Calculated properties

[LDA] gallium arsenate in C222₁, #20, (1 1 0) slab, 5.0 Å film (remark: doubtful: it includes the strain energy of another functional's geometry): surface formation energy = 0.47 J m-2